Simulation summary

vdW-DF2 predicts that YPtAs (space group #187) has a density of states within about 0.2 eV of the Fermi level of 0.429 states/eV per atom, a mean Fermi velocity of 4.433 10⁵ m/s, a Drude plasma energy (mean over directions) of 3.422 eV, a Drude plasma energy (in the basal plane) of 3.223 eV, a Drude plasma energy (along c) of 3.790 eV and a resistivity times mean free path, ρλ (mean over directions) of 21.76 10⁻¹⁶ Ω m².
DFT-r2SCAN predicts that MgTaCo2 (space group P4/mmm) (+1.6% biaxial strain in the (001) plane, other dimensions held) has a density of states within about 0.2 eV of the Fermi level of 0.504 states/eV per atom, a mean Fermi velocity of 3.787 10⁵ m/s, a spin polarisation near the Fermi level of 23.91 %, a largest spin moment on one atom of 1.082 μB, an energy relative to the unstrained cell of 7.853 meV/atom and a mean in-plane stress, positive in tension of 5.200 GPa.
rev-vdW-DF2 gives L12 Mg3In (space group Pm-3m) a volume of 22.4 Å³ per atom.
SevenNet-l3i5 (machine-learned potential) gives Ca2ZnO3 (space group #11) (remark: without LO-TO splitting) a top optical phonon of 505 cm⁻¹.
DFT (LDA) predicts that V2Ga (space group #139) has an energy of formation of -0.23 eV per atom.
HSE06+D3 predicts that BiTeBr (space group #11) has a theoretical smallest direct gap of 2.052 eV. Experiment gives BiTeBr (P3m1) a smallest direct gap of 0.59 eV (absorption edge).
DFT-r2SCAN predicts that Cs2CoS2F (space group P-3m1) (+2.25% uniaxial strain along [0001]) has a lattice constant a of 3.658 Å, a lattice constant c of 11.60 Å, a density of 5.039 g/cm³, a mean distance to the nearest neighbour of 2.650 Å, a shortest distance from F to its first shell of neighbours of 2.923 Å and a longest distance from F to its first shell of neighbours of 2.923 Å.
DFT-r2SCAN gives Ruddlesden-Popper Ba2RuO4 an energy of formation of -2.27 eV per atom.